Simulation summary

La4N2Te3 (Pnnm, no. 58) / SevenNet-l3i5 (machine-learned potential) / volume per atom: 30.6 Å³/atom
Mn4SnN4 (P-43m, no. 215) / PET-OMat-S (machine-learned potential) / enthalpy of formation: -0.09 eV atom⁻¹
Pb2TiSnO6 (P4/mmm, no. 123) / PBE+U (remark: doubtful) / effective mass of electrons: 0.79 m0
Cd (I4/mmm, no. 139) / optB88-vdW / bulk modulus K: 40 GPa; vs experiment: Cd (P63/mmc): bulk modulus = 46.7 GPa (298 K, isothermal)
InAl2NP2 (I-4m2, no. 119), on the lattice of InAl2NAs2 / PBE / mean nearest-neighbour distance: 2.281 Å / mean distance d_avg of the 4 nearest atoms from the P site: 2.474 Å
Pb2CdS3 (P-3m1, no. 164) / MACE-MPA-0 (machine-learned potential) / bulk modulus K: 56 GPa
WOS (Cmmm, no. 65), +2% uniaxial strain along [100] / PBEsol / volume per atom: 14.3 Å³/atom
CaMgNH (I41md), +0.75% biaxial strain in the (100) plane / PBE+D3(BJ) / strain energy: 0.644 meV atom⁻¹ / average in-plane normal stress (+ tensile, − compressive): 1.171 GPa
LiO4Br, sheet / PBEsol / conduction band minimum below the vacuum level: 4.94 eV
Al4Se3S (P3m1) / PBE+D2 (remark: doubtful: it includes the strain energy of another functional's geometry) / enthalpy of formation: -0.75 eV atom⁻¹
VTaTe4 (P2/m, no. 10) / TPSS / electronic density of states near the Fermi level (within about 0.2 eV): 0.501 states/eV per atom / spin polarization P close to the Fermi level: 15.64 % / largest local magnetic moment (spin contribution): 1.415 Bohr magnetons
ZrHf2S6 (P-3m1, no. 164) / PBE+rVV10L / effective mass of electrons: 0.62 m0